DFT results

Compound & Space group & System & Method & Remark & Result \\
\hline
gas-phase dissociative electron attachment e⁻ + Si(OMe)3(OCH2CF3) → Si(OMe)3⁻ + OCH2CF3 & - & - & B2GP-PLYP-D3(BJ)//ωB97X-D3(BJ) & not checked against measurements & reaction threshold energy from thermochemistry at 0 K 4.14 eV \\
β-Si$_3$N$_4$ (0001) with surface densities of 6.0 nm⁻² for NH$_2$ and 6.0 nm⁻² for NH & - & C atom (bonded to 3 H and C; one of 4 alike) of intact adsorbed Hf(OEt)4, coverage 0.67 per nm² & PBEsol ΔSCF on r2SCAN+rVV10 geometries & its lab check passed, but had no case like this & C 1s binding energy (referenced to the vacuum level of the adsorbate-free surface, calibrated to one measured line) 289.19 eV \\
adsorbed O atom on Ir(111) in the presence of preadsorbed ethylcyclopentadienyl (1.2 nm⁻²) & - & 1.61 nm² cell & RPBE//rev-vdW-DF2 & the same calculation in rev-vdW-DF2 missed its lab check on clean surfaces; the clean surface's cell may differ in width & ΔE$_{ads}$ relative to the clean surface (positive = weaker adsorption) 0.05 eV \\
single Hf atom on freestanding pristine monolayer SnS$_2$ in the 1T phase & - & - & r2SCAN+rVV10 & not checked against measurements; a trap on the path costs more to leave; assumes that the spin changes freely & ΔE‡ for passage through the sheet, relative to the landing site 1.44 eV \\
initially bare monoclinic HfO2(-111), after replacing 1.5 O per nm² by 2 Br each & - & reaction O(surface) + Br2(g) → 2 Br(surface) + 1/2 O2(g), 1.31 nm² cell & HSE06//r2SCAN+rVV10 & not checked against measurements & average ΔE of reaction over the coverage range from zero to the present coverage -0.42 eV \\
initially bare TiN(100), after replacing 8.4 N per nm² by 2 O each & - & 0.71 nm² cell & RPBE//r2SCAN+rVV10 & a rebuilt layer, which a real surface needn't reach & work function 3.45 eV; work function shift with respect to the unmodified surface 0.82 eV \\
Si(100)-(2×1) slab with one NH$_2$ at the same end of every dimer in a row and one H at the opposite end & - & C atom (in C2H4O2; bonded to 3 H and C) of reacted acetic acid (inserted into a surface Si-Si bond), coverage 0.85 per nm² & r2SCAN+rVV10 & other products may be lower & shortest C–H bond length 1.09 angstrom; longest C–H bond 1.10 angstrom; bonded C–C distance 1.52 angstrom; perpendicular height above the outermost heavy atom of the adsorbate-free substrate 1.1 angstrom \\
InGaZnO$_4$ & P2/m & In vacancy, with its cations ordered, on the In site with 6 O neighbours at a mean 2.19 Å, net spin 1 μB at charge 0 and 2 μB at charge -1, in a metastable form at charge 0 & HISS & may be a broken-symmetry spin state; one charge is never the lowest (negative U); other motions may carry the capture; such barriers missed their lab check, and real ones can be far lower & Marcus barrier for electron capture in charge state 0 0.32 eV \\
Ni adatom on free-standing monolayer GaS & - & - & HSE06 & a hybrid suits the metal reservoir poorly; not checked against measurements & defect formation energy in the neutral charge state, with the Ni chemical potential set by fcc Ni 1.67 eV \\
Σ5 (210)[001] symmetric tilt grain boundary in rutile TiO2 & - & - & r2SCAN & not checked against measurements; may depend on the cell's size; a lower structure may exist & work of separation, W$_{sep}$ 1.20 J/m2 \\
a single Cu adatom at a close-packed step, with Ru in every second site of its edge, of Cu(100) & - & - & transition-state theory on PBEsol & the same calculation in r2SCAN+rVV10 missed its lab check on barriers; the added element's arrangement is assumed; the prefactor is assumed, and may be tenfold off & k$_{ex}$,down per path (T = 25 °C) 83000 s⁻¹; k$_{ex}$,down per path (T = 100 °C) 2.9e+06 s⁻¹; k$_{ex}$,down per path (T = 250 °C) 1.6e+08 s⁻¹; k$_{ex}$,down per path (T = 400 °C) 1.5e+09 s⁻¹ \\
wurtzite BeO & P63mc & C on Be's site, charge -4, C relaxed off the site, like an interstitial beside a vacancy & r2SCAN & - & C self-force constant along the softest principal axis 19.2 eV/Å²; on-site IFC of C (intermediate axis) 33.2 eV/Å²; on-site force constant of C along the stiffest direction 46.8 eV/Å² \\
originally adsorbate-free amorphous Al$_2$O$_3$ following an uptake of 5.4 HCl per nm² & - & 1.11 nm² cell & r2SCAN+rVV10 & a rebuilt layer, which a real surface needn't reach; from a provisional projection; one patch of a glass that a learned potential made & initial mean ICOHP of the Al–O back bonds that survive modification, for surface Al that ends up lifted and bonded to 2 added Cl -6.82 eV; mean ICOHP after surface treatment for the intact aluminum–oxygen back bonds of a lifted surface Al attached to 2 added Cl -5.17 eV \\
monoclinic (P21/c) HfO2 with Ti on 6.25% of the cation sites & - & clamped to the polar phase's (001) plane at 0% biaxial strain, in its own lowest orientation, one quasi-random Hf30Ti2O64 cell & LDA & not checked against measurements & shortest cell edge in the pseudocubic setting 4.958 angstrom; median of the three pseudocubic lattice parameters 5.170 angstrom; largest pseudocubic lattice parameter 5.190 angstrom \\
gas-phase dissociation FeMe⁻ → Fe⁻ + CH3 & - & - & ωB97M-V//ωB97X-D3(BJ) & not checked against measurements & reaction energy for dissociation at 0 K 2.47 eV \\
amorphous MoO$_3$ with an OH density of 4.1 nm⁻², as a model of native Mo oxide & - & reaction O-H* + Hf(MeCp)2Me(OMe) → O-Hf(MeCp)2Me* + MeOH (Hf(MeCp)2Me(OMe) = methoxo(methyl)bis(methylcyclopentadienyl)hafnium), 1.46 nm² cell, gas at 10 Pa & transition-state theory on rev-vdW-DF2//r2SCAN+rVV10 & this method missed its lab check on sticking probabilities; a lower, reacted state exists; an electron probably moves on adsorption; an upper limit; from a constrained structure, not a true saddle; one patch of a glass that a learned potential made; with estimated vibrations & log10 of the net turnover frequency in s⁻¹ at 150 °C, neglecting competing reactions 4.0; log10 of the net turnover frequency in s⁻¹ at 250 °C, neglecting competing reactions 3.0; log10 of the net turnover frequency in s⁻¹ at 350 °C, neglecting competing reactions 1.9; log10 of the net turnover frequency in s⁻¹ at 450 °C, neglecting competing reactions 1.1 \\